Compound & Space group & Case & Theory & Result \\
\hline
Cd4ZnHgTe6 & Pm & +1.5% uniaxial strain along [010] & r²SCAN & distance from Te to its farthest first-shell neighbor 2.867 Å; average Poisson strain -0.489 % \\
ordered GeSe0.5Te0.5 & Cm, #8 & +1.5% [010] uniaxial strain & r²SCAN & distance from Te to its farthest first-shell neighbor 3.417 Å; average Poisson strain -0.603 % \\
ordered MoS0.25Te1.75 & Cm, #8 & -2% biaxial strain parallel to (001) & rev-vdW-DF2 & distance from Te to its farthest first-shell neighbor 2.752 Å; strain along the (001) plane normal 0.745 % \\
ordered InTe0.5S0.5 & Fmmm, #69 & -1% biaxial strain parallel to (001) & r²SCAN & distance from Te to its farthest first-shell neighbor 2.806 Å; strain along the (001) plane normal 0.723 % \\
Ge2Sb2Te5 & Cm & +1.2% uniaxial strain along [001] & GGA-PBEsol & distance from Te to its farthest first-shell neighbor 3.239 Å; average Poisson strain -0.171 % \\
CdHgZnTe3 & Imm2 & +3% biaxial strain in the (001) plane & r²SCAN & distance from Te to its farthest first-shell neighbor 2.851 Å; strain along the (001) plane normal -3.916 % \\
Rb2Pd3Te4 & Fddd & +1% uniaxial strain along [100] & GGA-PBE & distance from Te to its farthest first-shell neighbor 2.656 Å; average Poisson strain -0.405 % \\
Hf2S2SeTe & Pm, #6 & -0.5% [010] uniaxial strain & PBE+D3(BJ) & distance from Te to its farthest first-shell neighbor 2.942 Å; average Poisson strain 0.157 % \\
In8SeSTe6 & Cmm2, #35 & at a pressure of 2 GPa & r²SCAN & distance from Te to its farthest first-shell neighbor 2.820 Å; ΔV/V0 -7.410 % \\
ordered SnSe0.5Te0.5 & Cm, #8 & +0.75% [001] uniaxial strain & GGA-PBEsol & distance from Te to its farthest first-shell neighbor 3.231 Å; average Poisson strain -0.255 % \\
Cd3Se2Te & Cmc21, #36 & -2.4% [100] uniaxial strain & GGA-PBEsol & distance from Te to its farthest first-shell neighbor 2.803 Å; average Poisson strain 0.827 % \\
Ru2CTe & Pmn21 & - & GGA-PBE & distance from Te to its farthest first-shell neighbor 3.044 Å \\